Calculated properties

| Crystal | System | Method | Remark | Result |
|---|---|---|---|---|
| polar orthorhombic (Pca21) ZrO2 with Gd on 6.25% of the cation sites and compensating vacancies on 1.56% of the O sites | (001) film at +1% biaxial strain, one quasi-random Zr30Gd2O63 cell, uniform polarization reversal with oxygen crossing the cation planes, through Pbcm | LDA | not checked against measurements | switching barrier 145.0 meV per formula unit; energy of the reversed state relative to the start, with the dopants left in place 13.8 meV per formula unit; spontaneous polarization (half the charge switched along c) 67.8 μC/cm² |
| wurtzite Al0.83Sc0.17N with In on 4.17% of the cation sites | stress-free, one quasi-random Al38Sc8In2N48 cell, uniform polarization reversal through the layered hexagonal structure | PBEsol | not checked against measurements | switching barrier 141.9 meV per formula unit; energy of the reversed state relative to the start, with the dopants left in place 0.7 meV per formula unit; spontaneous polarization (half the charge switched along c) 122.7 μC/cm² |
| orthorhombic Pca2_1 ZrO2 doped with Si on 3.12% of the cation sites, with uncompensated vacancies on 3.12% of the O sites | stress-free, one quasi-random Zr31SiO62 cell, uniform polarization reversal with the polar and spacer layers swapping roles | HSE06 on r²SCAN+rVV10 geometries | not checked against measurements | switching barrier 40.2 meV per formula unit |
| wurtzite AlN with Zn on 25% of the cation sites and Ti on 25% of the cation sites | stress-free, one quasi-random Al24Zn12Ti12N48 cell, uniform polarization reversal through the layered hexagonal structure | HSE06 on r²SCAN+rVV10 geometries | not checked against measurements | switching barrier 118.8 meV per formula unit |
| Ce-doped polar orthorhombic ZrO2 (Pca2₁) with Ce on 9.38% of cation sites | stress-free, one quasi-random Zr29Ce3O64 cell, uniform polarization reversal through the tetragonal structure | r²SCAN+rVV10 | not checked against measurements | switching barrier 27.1 meV per formula unit; energy of the reversed state relative to the start, with the dopants left in place 2.7 meV per formula unit; spontaneous polarization (half the charge switched along c) 49.3 μC/cm² |
| Te-doped polar orthorhombic HfO2 (Pca2₁) with Te on 3.12% of cation sites | stress-free, one quasi-random Hf31TeO64 cell, uniform polarization reversal through the tetragonal structure | r2SCAN | not checked against measurements | switching barrier 93.9 meV per formula unit; energy of the reversed state relative to the start, with the dopants left in place 0.1 meV per formula unit; spontaneous polarization (half the charge switched along c) 49.9 μC/cm² |
| polar o-HfO2 with 3.12% of the cations replaced by Sr and 1.56% of the O sites left vacant as compensation | stress-free, one quasi-random Hf31SrO63 cell, uniform polarization reversal with the polar and spacer layers swapping roles | PBEsol | not checked against measurements; another path to the same state is lower | switching barrier 95.8 meV per formula unit |
| polar orthorhombic (Pca21) Hf0.5Zr0.5O2 with Ge on 6.25% of the cation sites | (001) film at 0% biaxial strain, one quasi-random Hf15Zr15Ge2O64 cell, uniform polarization reversal through the tetragonal structure | LDA | not checked against measurements; the tetragonal structure is distorted | switching barrier 36.6 meV per formula unit; energy of the reversed state relative to the start, with the dopants left in place 9.3 meV per formula unit; spontaneous polarization (half the charge switched along c) 49.1 μC/cm² |
| charge-compensated Gd/Sc co-doped polar orthorhombic HfO2 (Pca2_1) with Gd on 6.25% and Sc on 6.25% of cation sites and vacancies on 3.12% of O sites | stress-free, one quasi-random Hf28Gd2Sc2O62 cell, uniform polarization reversal with oxygen crossing the cation planes, through Pbcm | r2SCAN | not checked against measurements | switching barrier 171.2 meV per formula unit; energy of the reversed state relative to the start, with the dopants left in place -1.0 meV per formula unit; spontaneous polarization (half the charge switched along c) 70.1 μC/cm² |
| polar orthorhombic (Pca2_1) HfO2, Zr on 25% of cation sites, dopants filling adjacent cation planes in turn, planes normal to the polar phase's c axis | stress-free, Hf24Zr8O64 cell, uniform polarization reversal with the polar and spacer layers swapping roles | PBEsol | not checked against measurements; another path to the same state is lower | switching barrier 92.1 meV per formula unit |
| Ge-doped polar orthorhombic ZrO2 (Pca2₁) with Ge on 9.38% of cation sites | stress-free, one quasi-random Zr29Ge3O64 cell, lowest unconstrained path found for polarization reversal in 32 formula units | HSE06 on r²SCAN+rVV10 geometries | not checked against measurements; the polar phase is strongly distorted; the path passes a structure below both polar states | switching barrier 0.7 meV per formula unit |
| w-Al0.83Sc0.17N:Ga with Ga at 8.33% of cation sites | stress-free, one quasi-random Al36Sc8Ga4N48 cell, lowest unconstrained path found for polarization reversal in 48 formula units | r²SCAN+rVV10 | not checked against measurements | switching barrier 78.3 meV per formula unit |
| Te-doped polar orthorhombic Hf0.5Zr0.5O2 (Pca2₁) with Te on 12.5% of cation sites | stress-free, one quasi-random Hf14Zr14Te4O64 cell, uniform polarization reversal with oxygen crossing the cation planes, through Pbcm | HSE06 on r²SCAN+rVV10 geometries | not checked against measurements | switching barrier 185.2 meV per formula unit |
| polar o-ZrO2 with 6.25% of the cations replaced by Zn and 3.12% of the O sites left vacant as compensation | stress-free, one quasi-random Zr30Zn2O62 cell, uniform polarization reversal through the tetragonal structure | r²SCAN+rVV10 | not checked against measurements | switching barrier 12.0 meV per formula unit; energy of the reversed state relative to the start, with the dopants left in place 1.0 meV per formula unit; spontaneous polarization (half the charge switched along c) 44.4 μC/cm² |
| wurtzite-type ZnO | (0001) film at -3% biaxial strain, uniform polarization reversal through the layered hexagonal structure | RPA@r²SCAN on r²SCAN+rVV10 geometries | not checked against measurements | switching barrier 501.1 meV per formula unit |
| polar o-ZrO2 with 6.25% of the cations replaced by Sc and 1.56% of the O sites left vacant as compensation | (111) film at +1% biaxial strain, one quasi-random Zr30Sc2O63 cell, lowest unconstrained path found for polarization reversal in 32 formula units | r²SCAN+rVV10 | not checked against measurements | switching barrier 26.1 meV per formula unit |
| polar orthorhombic (Pca21) ZrO2 with Lu on 12.5% of the cation sites and Ta on 12.5% of the cation sites | stress-free, one quasi-random Zr24Lu4Ta4O64 cell, uniform polarization reversal with oxygen crossing the cation planes, through Pbcm | PBEsol | not checked against measurements | switching barrier 134.4 meV per formula unit; energy of the reversed state relative to the start, with the dopants left in place -0.4 meV per formula unit; spontaneous polarization (half the charge switched along c) 66.5 μC/cm² |
| wurtzite GaN with germanium substituted on 12.5% of cation sites and a compensating cation-vacancy concentration of 4.17% of cation sites | stress-free, one quasi-random Ga40Ge6N48 cell, lowest unconstrained path found for polarization reversal in 48 formula units | LDA | not checked against measurements | switching barrier 107.2 meV per formula unit |
| wurtzite AlN with Zn on 8.33% of the cation sites and Si on 8.33% of the cation sites | (0001) film at +1% biaxial strain, one quasi-random Al40Zn4Si4N48 cell, lowest unconstrained path found for polarization reversal in 48 formula units | PBEsol | not checked against measurements | switching barrier 83.6 meV per formula unit |
| Ca-Ge co-doped wurtzite GaN with 16.7% Ca and 16.7% Ge on the cation sites | stress-free, one quasi-random Ga32Ca8Ge8N48 cell, uniform polarization reversal through the layered hexagonal structure | r²SCAN+rVV10 | not checked against measurements | switching barrier 392.3 meV per formula unit; energy of the reversed state relative to the start, with the dopants left in place -1.9 meV per formula unit; spontaneous polarization (half the charge switched along c) 125.4 μC/cm² |
| polar orthorhombic (Pca21) Hf0.5Zr0.5O2 with Ti on 9.38% of the cation sites | stress-free, one quasi-random Zr15Hf14Ti3O64 cell, lowest unconstrained path found for polarization reversal in 32 formula units | r2SCAN | not checked against measurements; may be too low; the saddle is unconfirmed | switching barrier 29.4 meV per formula unit |
| wurtzite GaN with B on 12.5% of the cation sites | stress-free, one quasi-random Ga42B6N48 cell, uniform polarization reversal through the layered hexagonal structure | r²SCAN+rVV10 | not checked against measurements | switching barrier 414.8 meV per formula unit; energy of the reversed state relative to the start, with the dopants left in place 1.1 meV per formula unit |
| wurtzite AlN with Si on 6.25% of the cation sites and compensating vacancies on 2.08% of the cation sites | stress-free, one quasi-random Al44Si3N48 cell, uniform polarization reversal through the layered hexagonal structure | r2SCAN | not checked against measurements | switching barrier 229.5 meV per formula unit; energy of the reversed state relative to the start, with the dopants left in place -0.3 meV per formula unit; spontaneous polarization (half the charge switched along c) 136.4 μC/cm² |
| polar orthorhombic (Pca21) HfO2 with Y on 12.5% of the cation sites and compensating vacancies on 3.12% of the O sites | stress-free, one quasi-random Hf28Y4O62 cell, uniform polarization reversal with the polar and spacer layers swapping roles | r²SCAN+rVV10 | not checked against measurements | switching barrier 49.3 meV per formula unit; energy of the reversed state relative to the start, with the dopants left in place 41.1 meV per formula unit; spontaneous polarization (half the charge switched along c) 43.1 μC/cm² |
| columnar-ordered Sc-substituted wurtzite GaN (Sc on 16.7% of cation sites, filled columns parallel to the c axis) | stress-free, Ga40Sc8N48 cell, lowest unconstrained path found for polarization reversal in 48 formula units | HSE06 on r²SCAN+rVV10 geometries | not checked against measurements | switching barrier 92.9 meV per formula unit |
| polar orthorhombic (Pca21) Hf0.5Zr0.5O2 with Ca on 3.12% of the cation sites and compensating vacancies on 1.56% of the O sites | (001) film at -3% biaxial strain, one quasi-random Zr16Hf15CaO63 cell, uniform polarization reversal with oxygen crossing the cation planes, through Pbcm | r²SCAN+rVV10 | not checked against measurements | switching barrier 114.6 meV per formula unit; energy of the reversed state relative to the start, with the dopants left in place 1.0 meV per formula unit; spontaneous polarization (half the charge switched along c) 64.4 μC/cm² |
| charge-compensated La/Ge co-doped polar orthorhombic ZrO2 (Pca2_1) with La on 6.25% and Ge on 3.12% of cation sites and vacancies on 1.56% of O sites | stress-free, one quasi-random Zr29La2GeO63 cell, uniform polarization reversal with the polar and spacer layers swapping roles | PBEsol | not checked against measurements; includes an atom's hop to another site | switching barrier 24.2 meV per formula unit; energy of the reversed state relative to the start, with the dopants left in place 18.4 meV per formula unit; spontaneous polarization (half the charge switched along c) 42.0 μC/cm² |
| wurtzite AlN with Sc on 33.3% of the cation sites | (0001) film at 0% biaxial strain, one quasi-random Al32Sc16N48 cell, lowest unconstrained path found for polarization reversal in 48 formula units | LDA | not checked against measurements | switching barrier 61.2 meV per formula unit |
| wurtzite AlN with Mg on 8.33% of the cation sites and Ta on 4.17% of the cation sites | stress-free, one quasi-random Al42Mg4Ta2N48 cell, uniform polarization reversal through the layered hexagonal structure | r²SCAN+rVV10 | not checked against measurements | switching barrier 174.4 meV per formula unit; energy of the reversed state relative to the start, with the dopants left in place 3.5 meV per formula unit; spontaneous polarization (half the charge switched along c) 130.1 μC/cm² |
| Li-Ga co-doped wurtzite ZnO with 4.17% Li and 4.17% Ga on the cation sites | stress-free, one quasi-random Zn44Li2Ga2O48 cell, lowest unconstrained path found for polarization reversal in 48 formula units | r2SCAN | not checked against measurements | switching barrier 57.2 meV per formula unit |
| polar o-ZrO2 with 3.12% of the cations replaced by Ba and 1.56% of the O sites left vacant as compensation | (001) film at +1% biaxial strain, one quasi-random Zr31BaO63 cell, lowest unconstrained path found for polarization reversal in 32 formula units | HSE06 on r²SCAN+rVV10 geometries | not checked against measurements | switching barrier 21.0 meV per formula unit |
| wurtzite AlN with Yb on 4.17% of the cation sites | stress-free, one quasi-random Al46Yb2N48 cell, uniform polarization reversal through the layered hexagonal structure | r2SCAN | not checked against measurements | switching barrier 228.6 meV per formula unit; energy of the reversed state relative to the start, with the dopants left in place 0.0 meV per formula unit; spontaneous polarization (half the charge switched along c) 131.6 μC/cm² |